First-principles data

| crystal | case | method | remark | segregation energy from the film's middle (negative if favorable) [eV per Sn] |
|---|---|---|---|---|
| a free-standing (001) film of 6 cation layers cut from monoclinic (P21/c) ZrO2 | 2×1 cell, bare, doped with 1 Sn for Zr per 54 Å² cell, dopants in the second cation layer | one-shot HSE06 on r2SCAN+rVV10 orbitals and geometries | the same calculation in r2SCAN+rVV10 missed its lab check | -0.084 |